Calculated properties

According to DD-RSH-CAM with spin-orbit coupling, Ca3PdP2 (calcium palladium phosphide) (No. 62) has a calculated electronic band gap of 0.73 eV.

At the r²SCAN+rVV10 level, Th5OsPt4 (I4/m) shows a bulk modulus B of 122 GPa.

At the r²SCAN+rVV10 level, the (110) surface of Na2Se2O7 (P-1) shows a surface energy of 0.33 J/m2.

At the r2SCAN level, the (100) surface of BaWO4 (P21/c) shows a surface energy of 0.45 J/m2.